{"formula": "cubic CuSnBi", "sg": "F4̄3m, no. 216", "xc": "r2SCAN", "lattice constant a [Å]": 6.627, "volumetric mass density [g/cc]": 8.930, "average nearest-neighbour interatomic distance [Å]": 2.869, "minimum first-shell distance around Cu [Å]": 2.869, "longest Cu bond length in the first coordination shell [Å]": 2.869}
{"formula": "orthorhombic Mg₃TaN₃", "sg": "Cmcm, no. 63", "case": "under biaxial strain of -2% in the (100) plane", "xc": "r2SCAN", "lattice constant a [Å]": 7.967, "cell length b [Å]": 10.39, "c-axis length [Å]": 4.337, "volumetric mass density [g/cc]": 5.476, "average nearest-neighbour interatomic distance [Å]": 2.021, "minimum first-shell distance around N [Å]": 1.921}
{"formula": "hexagonal LiBa₂AgAs₂", "sg": "P6̄m2, no. 187", "xc": "r2SCAN", "lattice constant a [Å]": 4.624, "c-axis length [Å]": 8.927, "volumetric mass density [g/cc]": 5.418, "average nearest-neighbour interatomic distance [Å]": 2.938}
{"formula": "HfZr2AlC4", "sg": "Pmmm", "xc": "r2SCAN", "lattice constant a [Å]": 3.275, "cell length b [Å]": 4.614, "c-axis length [Å]": 6.510, "volumetric mass density [g/cc]": 7.358, "average nearest-neighbour interatomic distance [Å]": 2.297}